Computed values

LaPdAs (#63)
functional: HSE06
volume: 22.3 Å³/atom